Simulation summary

Crystal & Symmetry & Case & Theory & Remark & Result \\
\hline
reaction Ni(Me-amd)2* → Ni(Me-amd)* + Me-amd* on Al/Ni-terminated NiAl(110) precovered with 21.9 Ni per nm² & - & 1.64 nm² cell, Me-amd: N,N'-dimethylacetamidinate & rev-vdW-DF2 & DFT didn't follow the whole path & Ni-N distance in the transition state (breaking bond) 2.01 Å; magnitude of the transition state's imaginary frequency (rigid slab) 59 cm-1; net Bader charge on the adsorbate in the transition state -0.28 e \\
W & Pm-3n, no. 223 & I–vacancy complex, lowest-energy W site, I coordinated by 14 W & r²SCAN & - & vibrational energy ħω of I in the fixed host (lowest of three modes) 11 meV; vibrational energy ħω of I in the fixed host (middle of three modes) 11 meV; vibrational energy ħω of I in the fixed host (highest of three modes) 29 meV \\
wurtzite ZnO & P63mc & Ag on Zn's site next to N on O's site, charge -1, spin 1/2, about C3v symmetry, nucleus: O with 4 Zn at 1.98 Å, 5.41 Å from the atom with the most spin & HSE & - & principal ¹⁷O hyperfine value (smallest in size) -1.54 MHz; principal ¹⁷O hyperfine value (middle in size) -1.54 MHz; principal ¹⁷O hyperfine value (largest in size) -2.17 MHz; core-polarization part of the isotropic ¹⁷O hyperfine coupling 0.03 MHz \\
clean rutile GeO2(110) slab & - & ordered monolayer of the amine C8H19N (R-NH2 → RNH2*, R = octyl) & optB88-vdW on rev-vdW-DF2 geometries & this kind of calculation missed its lab check; sensitive to the slab's thickness; at one density or more, not every molecule is bonded to the surface & packing density with the lowest energy per molecule (out of 2.8, 3.74 and 4.2) 2.80 molecules/nm² \\
AlHCl2 on Al/Ru-terminated RuAl(110) & - & - & r²SCAN+rVV10//rev-vdW-DF2 & the same calculation in rev-vdW-DF2 missed its lab check; some starts fell apart, so it may be short-lived; the slab's lower magnetic state isn't used & adsorption energy (negative if bound) -3.31 eV; formation energy (against Al(s), HCl(g) and H2(g)) -4.98 eV \\
near-interface O vacancy in HfO2/GaAs(110) & - & 0.0 Å into the GaAs from interface 1, the upper (110) face of GaAs against HfO2, at a site bonded to 1 Ga + 1 Hf, Fermi level at the VBM of GaAs, against O2 molecules & r²SCAN & one site in one model; not checked against measurements & formation energy (charge +2) 4.73 eV; formation energy (charge +1) 4.51 eV; formation energy (charge 0) 4.19 eV; formation energy (charge -1) 5.15 eV; formation energy (charge -2) 6.15 eV \\
SnO2:I (P42/mnm, 1.04% of O sites, [I] = 5.7×10²⁰ cm⁻³) & - & supercell with periodic neutral dopants, lattice constants from r2SCAN for the undoped host, m site, no spin-orbit & TASK on r²SCAN geometries & not checked against measurements; another form is close in energy, and other methods may prefer it & shift on doping of the lowest level into which the valence band edge splits -0.065 eV; spectral weight of the lowest level into which the valence band edge splits 67 %; shift on doping of the second-lowest level into which the valence band edge splits 0.001 eV; spectral weight of the second-lowest level into which the valence band edge splits 15 %; shift on doping of the third-lowest level into which the valence band edge splits 0.237 eV; spectral weight of the third-lowest level into which the valence band edge splits 11 % \\
amorphous multicomponent oxide with In, Ga and Zn cations in a mole ratio of 1:3:6 & - & Zn atom (with a share of the trapped electrons; neighbours O at 1.99, 2.04 and 2.09 Å; nearest metal Ga at 2.36 Å; 4.92 Å from the defect) at interstitial H (charge -1; as a hydroxyl; nearest metals Zn at 2.4 Å, Ga at 2.4 Å, Ga at 2.6 Å, Ga at 2.8 Å and Zn at 3.1 Å) & r²SCAN & not checked against measurements; a learned potential made the glass; metals trap two of the electrons, and in HSE06 such forms are almost never as stable as charge +1; without the cell's charged background, about 0.2 eV higher per unit of positive charge; with the core hole its sign may differ & initial-state Zn 1s binding-energy shift (relative to its element's mean in the defect-free film) 0.54 eV; initial-state Zn 1s binding-energy shift (relative to the same atom without the defect) 0.11 eV \\
clean rutile SnO2(110) slab & - & ordered monolayer of the carboxylic acid C12H24O3 (R-COOH → RCOO* + H*, R = 11-hydroxyundecyl, H* on a surface anion), packing density 3.11 molecules/nm², 2 per supercell & optB88-vdW on rev-vdW-DF2 geometries & this kind of calculation missed its lab check; sensitive to the slab's thickness; such changes were mostly too negative & change in work function on coating (the step in the vacuum level, with no band bending) -2.51 eV \\
oxidative attack of aqueous H2O2, together with HF, on the Si–Ge bond of the SiGe model cluster SiH2(OH)-GeH3 & - & 3 additional explicit water molecules, 1 M preassociated etchant, stepwise oxidation & PBE0-D3(BJ)/SMD//B3LYP-D4 & this method missed its lab check; ωB97M-V's barriers for Ge and SiGe are far above those from measured etch rates & Gibbs energy barrier at 25 °C (largest rise from the reactants or any minimum reached first) 77.6 kJ/mol; log10 of the Eyring rate per bond in s⁻¹ (25 °C, 1 mol/L of preassociated etchant) -0.8 \\
reaction Si3H8* → SiH3SiH2* + SiH3* on Si-terminated CoSi2(111) precovered with 3.4 acac per nm² & - & 1.49 nm² cell, acac: acetylacetonate & harmonic transition-state theory on rev-vdW-DF2 & this method missed its lab check on clean surfaces' barriers; the layer has a lower arrangement that the search missed; the barrier may be too low, as DFT didn't follow the whole path & log10 of the forward rate constant in s⁻¹ (200 °C) -0.3; log10 of the forward rate constant in s⁻¹ (300 °C) 1.7; log10 of the forward rate constant in s⁻¹ (400 °C) 3.1; log10 of the reaction probability per collision from the gas (300 °C, if the layer doesn't block it) -12.0 \\
unpassivated a-InGaZnO4 & - & one impact of a neutral 35 eV Ar atom, incidence: normal, impact parameters: 0.86 Å (O, 2.0 Å deep) and 1.02 Å (Zn, 2.0 Å deep), slab temperature: 0 K, depth origin: topmost host atom, positive downward & r²SCAN molecular dynamics & one trajectory, not a mean; a learned potential made the glass & depth of the projectile (at 1 fs) -1.72 Å; depth of the projectile (at 6 fs) -1.07 Å; depth of the projectile (at 11 fs) -0.42 Å; depth of the projectile (at 16.1 fs) 0.23 Å; depth of the projectile (at 21.7 fs) 0.86 Å; depth of the projectile (at 24.7 fs) 1.09 Å \\
4H-SiC & - & Mg-O pair (Mg_Si–O_i), 4H polytype, charge +1, spin 1/2, on the quasi-cubic site of Si, about C1 symmetry, nucleus: Si with 4 C at 1.86 to 1.88 Å, 1.86 Å from the atom with the most spin, the higher in isotropic coupling's size of 2 such & HSE & the isotropic part lacks core polarization & principal ²⁹Si hyperfine value (smallest in size) 28.8 MHz; principal ²⁹Si hyperfine value (middle in size) 30.0 MHz; principal ²⁹Si hyperfine value (largest in size) 31.3 MHz \\
α-BeO & - & substitutional As impurity at the O site (As_O), neutral spin-1/2 defects at 1×10²⁰ cm⁻³, direction-averaged & HSE06 (partly with r²SCAN force constants) + T-matrix and Boltzmann transport & the same calculation in r2SCAN missed its lab check; leaves out scattering by the defect's spin or reorientation; from a small supercell, whose images affect the defect strongly & lattice thermal conductivity at 200 K 156 W/(m K); lattice thermal conductivity at 400 K 111 W/(m K); lattice thermal conductivity at 600 K 85.6 W/(m K) \\
reaction Rh(CO)* → Rh* + CO* on Si-terminated MnP-type RhSi(011) (axes b < a < c) precovered with 15.2 Si per nm² & - & simulation cell of 1.58 nm² in the surface plane & rev-vdW-DF2 & the surface itself rearranges & Rh-C distance in the transition state (breaking bond) 2.87 Å; magnitude of the transition state's imaginary frequency (rigid slab) 72 cm-1; net Bader charge on the adsorbate in the transition state -1.45 e; zero-point correction to the forward barrier -0.03 eV \\
m-ZrO2 & - & N at an interstitial site (N_i), net magnetization 0 μB (q = +1), 1 μB (q = 0), metastable geometry for q = +1 & DD-r²SCAN & a lower electronic state was found; one charge is never the lowest (negative U); from an extrapolated curve; such values missed their lab check & relaxation energy (charge 0, from the geometry of charge +1) 4.43 eV \\
HfN & Fm-3m, no. 225 & free-standing (111) slab, 1.69 nm thick,, thickness 13 atomic layers, two Hf-terminated surfaces, T = 300 K, I ∥ [10-1] & r²SCAN & not checked against measurements; magnetic here, unlike the bulk, perhaps spuriously; functionals differ widely on its moments & ballistic conductance per width 13.4 G₀/nm; ballistic conductance per cross-sectional area 0.616 ×10¹⁵ S/m²; ratio to the bulk's ballistic conductance per area 0.533; ratio to the bulk's conductivity (at the same constant relaxation time) 0.286; share of the ballistic conductance in the majority spin channel 45 % \\
elementary step CH3OH* → CH3* + OH* on Mo(321) at an Cl precoverage of 7.2 nm⁻² & - & simulation cell of 1.11 nm² in the surface plane & r²SCAN+rVV10//rev-vdW-DF2 & not checked against measurements & reaction energy (each species adsorbed separately) -1.70 eV \\
alpha-quartz SiO2 & P3221 & As on Si's site next to S on O's site, charge 0, spin 1/2, about C1 symmetry, nucleus: O with 1 Si at 1.63 Å and 1 As at 1.75 Å, 3.2 Å from the atom with the most spin & PBEsol on HSE06 geometries & - & isotropic ¹⁷O hyperfine coupling a -28.2 MHz; axial ¹⁷O hyperfine coupling b (A∥ = a + 2b) -5.32 MHz; quadrupole coupling eQVzz/h of ¹⁷O -7.09 MHz; net spin on the atom (in its Voronoi cell) 0.030 electrons \\
V_P near the Al2O3/InP(001) interface with In termination & - & 1.9 Å into the InP from interface 2, the lower cation-terminated (001) face of InP against Al2O3, at a site bonded to 4 In & TASK & one site in one model; one charge is only metastable; includes a wider rearrangement of the stack; the same calculation in HSE06 missed its lab check & transition level above valence band of InP (0/-1) 2.05 eV; transition level above valence band of InP (0/-3) 1.80 eV \\
TaN & P-6m2, no. 187 & Br bound to the Ta vacancy, bromine with 6 N and 7 Ta in its coordination shell & PBEsol on rescaled r²SCAN geometries & not checked against measurements; the small cell strains the interstitial, raising its energy & binding energy of interstitial Br to the vacancy (positive if they attract, without zero-point energy) 7.71 eV; binding energy of interstitial Br to the vacancy (positive if they attract, with zero-point energy from r2SCAN) 7.73 eV \\
Nb4N3 & I4/mmm, no. 139 & Zr diffusing by the vacancy mechanism, substitutional on the Nb site, paired with V_Nb & optB86b-vdW on r²SCAN geometries & the same calculation in r2SCAN missed its lab check & activation energy of diffusion at a fixed vacancy concentration 3.81 eV \\
H3O⁺-mediated Si–O bond hydrolysis in SiF3–OSiH3 (SiO2 cluster model) in aqueous solution & - & 1 M etchant, 4 more waters treated explicitly, associative channel & r²SCAN-D4/SMD//B3LYP-D4 & this method missed its lab check; the change with temperature is unreliable; probably too high, as the hydronium must stay beside the bond & log10 of the Eyring rate per bond in s⁻¹ (80 °C, 1 mol/L of etchant) 4.6; log10 of the Eyring rate per bond in s⁻¹ (160 °C, 1 mol/L of etchant) 4.4 \\
aqueous ligand-exchange step [Ge(OH)5]⁻ + C7H6O3 = [Ge(C7H4O3)(OH)3]⁻ + 2 H2O & - & ligand, in any protonation state: salicylate & r²SCAN-D4/SMD//B3LYP-D4 with no outer waters & not checked against measurements, and ωB97M-V/SMD's mean absolute error on binding constants is 9.3 log units & log10 of the equilibrium constant at 25 °C 5.7 \\
amorphous In-Ga mixed oxide with a molar In-to-Ga ratio of 3:1 & - & O atom (bonded to 2 In and 1 Ga; 3.13 Å from the defect) at interstitial H (charge -1; as H on metal; nearest metals In at 1.7 Å, In at 2.1 Å, In at 2.9 Å, Ga at 3.0 Å and In at 3.6 Å) & HSE06 on r²SCAN geometries & such values missed their lab check; a learned potential made the glass; usually not the lowest form at this charge; includes a lasting rearrangement of the glass & quadrupole coupling C_Q of ¹⁷O 3.80 MHz \\
unsaturated bond on a Si atom bonded to three other Si atoms, close to the interface of SiO2 on Si(001) & - & 0.7 Å into the Si from interface 2, total charge 0, reaction: Si-H + H2O → Si-OH + H2 & r²SCAN + harmonic transition-state theory & one path at one site in one model; only H's modes are counted; no tunnelling; not checked against measurements & kinetic isotope effect on the forward rate, hydrogen over deuterium (at 125 °C) 4.6; kinetic isotope effect on the forward rate, hydrogen over deuterium (at 400 °C) 2.7; kinetic isotope effect on the reverse rate, hydrogen over deuterium (at 125 °C) 2.0; kinetic isotope effect on the reverse rate, hydrogen over deuterium (at 400 °C) 2.0 \\
germanium dangling bond with two Ge neighbors and one O neighbor, near the interface between Ge(001) and GeO2 & - & 0.9 Å into the Ge from interface 1, total charge -1, reaction: Ge-H → bare Ge + H in a nearby bond & HISS & one path at one site in one model; more than one step, with one saddle converged; a carrier stays in the bands, so the reacting atoms have another charge; not checked against measurements & forward barrier 2.27 eV; reverse barrier 0.74 eV \\
MgO & - & N-Na pair (N_O–Na_Mg), charge +3, spin 1/2, about C1 symmetry, nucleus: O with 6 Mg at 1.89 to 2.22 Å, 2.98 Å from the atom with the most spin & DD-PBE0 on HSE06 geometries & - & isotropic ¹⁷O hyperfine coupling a -0.72 MHz; axial ¹⁷O hyperfine coupling b (A∥ = a + 2b) -1.28 MHz; quadrupole coupling eQVzz/h of ¹⁷O 0.41 MHz; net spin on the atom (in its Voronoi cell) 0.005 electrons \\
gaseous SiF2(OEt) & - & name: ethoxodifluorosilicon & binary-encounter-Bethe (BEB) theory on G0W0 levels//ωB97X-D3(BJ) & not checked against measurements & total electron-impact ionization cross section at 70 eV 11.6 Å²; total electron-impact ionization cross section at 100 eV 11.8 Å²; total electron-impact ionization cross section at 200 eV 10.0 Å²; total electron-impact ionization cross section at 500 eV 6.21 Å²; total electron-impact ionization cross section at 1000 eV 3.85 Å² \\
Cu & Fm-3m & Co-C pair (Co on Cu's site and interstitial C), 108-site supercell, 3.11 Å apart, sharing 3 host neighbours, C beside 6 Cu & r²SCAN & - & change in the relaxation volume on pairing -0.1 Å³; largest displacement of a host atom 0.13 Å; Bader charge of Co 0.22 e; shortest Co-Cu distance 2.52 Å; displacement of Co off the lattice site 0.03 Å; Bader charge of C -0.93 e \\
(001)-oriented polar orthorhombic Hf0.5Zr0.5O2 (space group Pca2_1) between short-circuited tantalum-terminated TaN(111) electrodes & - & 8 cation planes thick, ordered alloy, rock-salt TaN strained to fit the film, abrupt single-domain model, polarization counted from cubic fluorite, with 1/2 O added and 1/2 H added for each outermost cation at its top interface, polarized toward the top interface & r²SCAN+rVV10 & not checked against measurements & mean out-of-plane polar cation-anion offset in the bulk 0.29 Å \\
amorphous-phase GeSe & - & reaction Ge-Ge + H2O → Ge-OH + H-Ge of one molecule with one Ge-Ge bond, one typical bond, r = 2.56 Å, attacked Ge with CN_Se = 1 and CN_Ge = 2, leaving Ge with CN_Se = 1 and CN_Ge = 3, leaving-atom angles to the bond 98°/128°/132° & rev-vdW-DF2 on r²SCAN+rVV10 geometries & not checked against measurements; a learned potential made the glass; other bonds change too; includes a lasting rearrangement of the glass & energy of the molecule beside the bond before it reacts (relative to the free gas and the empty glass) -0.14 eV \\